Simulation summary

* YPd2Ga2 in I4/mmm: r²SCAN bulk modulus 109 GPa
* F₃Fe₂O in #12: r2SCAN+rVV10 D_calc 4.54 g/cm³, energy relative to competing phases -1 meV atom⁻¹, cohesion energy 4.84 eV atom⁻¹, Fermi-level density of states 0.39 per eV per atom
* CoH₂O₄Sn in #7: the learned potential PET-OMATPES, at its own relaxed structure and not DFT's MLIP-relaxed volume 10.00 A^3/atom, E_f (MLIP energies, MLIP-relaxed geometries) -1.326 eV atom⁻¹, ML-potential decomposition energy (negative if stable, all structures relaxed with the same potential) 44 meV atom⁻¹
* LaPt₂Sn₂ in #59: r²SCAN D_calc 10.95 g/cm³, energy relative to competing phases 84 meV atom⁻¹, cohesion energy 5.27 eV atom⁻¹, Fermi-level density of states 0.57 per eV per atom